{"formula": "Ta-Cu compound TaCu", "sg": "No. 129", "xc": "r2SCAN", "bulk modulus B [GPa]": 187}
{"formula": "MgSr", "sg": "Pm-3m", "xc": "LDA", "bulk modulus B [GPa]": 23}